Computed values

Crystal	Case	Functional	Remark	Result
amorphous gallium-zinc oxide (2:1 Ga:Zn)	O atom (bonded to 3 Ga; 2.83 Å from the defect) at an O vacancy (charge 0; the missing O was bonded to 2 Ga and 1 Zn; nearest metals Zn at 1.5 Å, Ga at 1.6 Å, Ga at 1.8 Å, Ga at 3.1 Å and Ga at 3.3 Å)	r2SCAN meta-GGA	such values missed their lab check; a learned potential made the glass	¹⁷O C_Q 5.39 MHz; asymmetry parameter η of the electric field gradient tensor 0.58
amorphous gallium-zinc oxide (1:5 Ga:Zn)	O atom (bonded to 2 Ga and 1 Zn; 3.36 Å from the defect) at an O vacancy (charge 0; the missing O was bonded to 1 Ga and 3 Zn; nearest metals Zn at 1.6 Å, Ga at 1.6 Å, Zn at 2.4 Å, Zn at 2.4 Å and Ga at 3.2 Å)	LAK on r2SCAN geometries	such values missed their lab check; a learned potential made the glass	¹⁷O C_Q 4.32 MHz
amorphous phase of In-Ga-Zn-O with 3:2:1 cation stoichiometry	O atom (bonded to 3 Ga; to 1 In and 2 Ga without the defect; 1.95 Å from the defect) at interstitial H (charge -1; as a hydroxyl; nearest metals Ga at 2.4 Å, Ga at 2.5 Å, In at 2.6 Å, In at 2.9 Å and Ga at 3.3 Å)	HSE06 on r2SCAN geometries	such values missed their lab check; a learned potential made the glass; metals trap two of the electrons, and in HSE06 such forms are almost never as stable as charge +1	¹⁷O C_Q 3.89 MHz
amorphous phase of In-Ga-Zn-O with 3:1:1 cation stoichiometry	O atom (bonded to 3 In and 1 Zn; 3.68 Å from the defect) at interstitial H (charge +1; as a hydroxyl; nearest metals Ga at 2.4 Å, In at 2.6 Å, Ga at 2.6 Å, In at 2.9 Å and In at 2.9 Å)	HSE06 on r2SCAN geometries	such values missed their lab check; a learned potential made the glass	¹⁷O C_Q 4.02 MHz
amorphous phase of In-Ga-Zn-O with 2:3:1 cation stoichiometry	O atom (bonded to 3 Ga; to 3 Ga and 1 Zn without the defect; 3.88 Å from the defect) at interstitial H (charge +1; as a hydroxyl; nearest metals Ga at 2.4 Å, In at 2.5 Å, Ga at 2.5 Å, Ga at 2.8 Å and Ga at 3.0 Å)	r2SCAN meta-GGA	such values missed their lab check; a learned potential made the glass; includes a lasting rearrangement of the glass	¹⁷O C_Q 4.75 MHz; asymmetry parameter η of the electric field gradient tensor 0.21
amorphous indium-zinc oxide (1:2 In:Zn)	O atom (bonded to 2 In and 2 Zn; to 1 In and 2 Zn without the defect; 2.60 Å from the defect) at an O vacancy holding two H (charge 0; as two H on metals; the missing O was bonded to 2 In and 2 Zn; nearest metals In at 2.1 Å, Zn at 2.2 Å, Zn at 2.4 Å, In at 2.8 Å and Zn at 3.0 Å)	r2SCAN meta-GGA	such values missed their lab check; a learned potential made the glass; includes a lasting rearrangement of the glass	¹⁷O C_Q 2.63 MHz; asymmetry parameter η of the electric field gradient tensor 0.84
amorphous In-Zn oxide (In:Zn = 1:1)	O atom (bonded to 2 In and 2 Zn; 2.70 Å from the defect) (the lower in coupling of 2 such) at an O vacancy with one H 4.6 Å away (charge -1; as H on metal; the missing O was bonded to 3 In and 1 Zn; the metals nearest to the vacant site are In at 1.7 Å, In at 2.3 Å, In at 2.5 Å, In at 2.5 Å and Zn at 3.5 Å)	LAK on r2SCAN geometries	such values missed their lab check; a learned potential made the glass; it may ionize in a larger cell; metals trap two of the electrons, and in HSE06 such forms are almost never as stable as charge +1	¹⁷O C_Q -1.92 MHz
amorphous indium-gallium oxide (1:5 In:Ga)	O atom (bonded to 3 Ga; 2.77 Å from the defect) (the higher in coupling of 2 such) at an O vacancy with one H 2.9 Å away (charge -1; as H on metal; the missing O was bonded to 4 Ga; the metals nearest to the vacant site are Ga at 1.4 Å, Ga at 1.5 Å, Ga at 2.4 Å, Ga at 3.5 Å and Ga at 3.8 Å)	r2SCAN meta-GGA	such values missed their lab check; a learned potential made the glass; metals trap two of the electrons, and in HSE06 such forms are almost never as stable as charge +1	¹⁷O C_Q 6.62 MHz; asymmetry parameter η of the electric field gradient tensor 0.43
amorphous In2O3	O atom (bonded to 3 In; 3.03 Å from the defect) at an O vacancy (charge 0; the missing O was bonded to 3 In; nearest metals In at 1.9 Å, In at 2.0 Å, In at 2.3 Å, In at 2.5 Å and In at 3.4 Å)	r2SCAN meta-GGA	such values missed their lab check; a learned potential made the glass; it may ionize in a larger cell; includes a lasting rearrangement of the glass	¹⁷O C_Q 4.00 MHz; asymmetry parameter η of the electric field gradient tensor 0.23
amorphous indium-zinc oxide (1:5 In:Zn)	O atom (bonded to 2 In and 2 Zn at 1.91 to 2.20 Å), quenched sample no. 4, free of defects	r2SCAN with semicore states	such values missed their lab check; a learned potential made the glass; the sign means little, as η is near 1	¹⁷O C_Q 1.19 MHz
amorphous Ga-Zn oxide (Ga:Zn = 5:1)	O atom (bonded to 3 Ga at 1.83 to 1.92 Å) (the 2nd highest in coupling of 3 such), defect-free, quenched sample 6	LAK on r2SCAN geometries	such values missed their lab check; a learned potential made the glass	¹⁷O C_Q 5.06 MHz
amorphous indium-gallium oxide (1:1 In:Ga)	O atom (bonded to 2 In and 1 Ga at 1.86 to 2.19 Å), quenched sample no. 6, free of defects	r2SCAN with semicore states	such values missed their lab check; a learned potential made the glass	¹⁷O C_Q 3.88 MHz
amorphous Ga-Zn oxide (Ga:Zn = 1:2)	O atom (bonded to 2 Ga and 2 Zn; 3.07 Å from the defect) at interstitial H (charge +1; as a hydroxyl; nearest metals Zn at 2.4 Å, Ga at 2.4 Å, Zn at 2.5 Å, Zn at 2.7 Å and Ga at 2.9 Å)	r2SCAN meta-GGA	such values missed their lab check; a learned potential made the glass	¹⁷O C_Q 2.86 MHz; asymmetry parameter η of the electric field gradient tensor 0.83
amorphous indium-zinc oxide (5:1 In:Zn)	O atom (bonded to 1 In and 3 Zn; 2.82 Å from the defect) at an O vacancy holding one H (charge +1; as H on metal; the missing O was bonded to 3 In; nearest metals In at 2.0 Å, In at 2.0 Å, In at 2.2 Å, Zn at 3.3 Å and In at 3.6 Å)	LAK on r2SCAN geometries	such values missed their lab check; a learned potential made the glass	¹⁷O C_Q -2.24 MHz
amorphous In-Ga oxide (In:Ga = 1:2)	O atom (bonded to 1 In and 2 Ga; 2.50 Å from the defect) at an O vacancy (charge +2; the missing O was bonded to 3 Ga; nearest metals Ga at 1.8 Å, Ga at 2.1 Å, Ga at 2.8 Å, In at 3.1 Å and Ga at 3.5 Å)	HSE06 on r2SCAN geometries	such values missed their lab check; a learned potential made the glass	¹⁷O C_Q 3.70 MHz
amorphous indium-gallium oxide (2:1 In:Ga)	O atom (bonded to 2 In and 1 Ga; 2.74 Å from the defect) at an O vacancy holding two H (charge 0; as two H on metals; the missing O was bonded to 1 In and 2 Ga; nearest metals Ga at 1.9 Å, Ga at 2.0 Å, In at 2.5 Å, In at 3.1 Å and In at 3.3 Å)	r2SCAN meta-GGA	such values missed their lab check; a learned potential made the glass	¹⁷O C_Q 5.31 MHz; asymmetry parameter η of the electric field gradient tensor 0.75